crystal & method & smallest bond length between C of the adsorbate and Ir of the surface [Å] & largest C-C bond length inside the adsorbate [Å] & r_max(C–H), adsorbate-internal bonds [Å] \\
\hline
Ir(211) with adsorbed CCHCHCHCC & rev-vdW-DF2 & 2.00 & 1.46 & 1.10 \\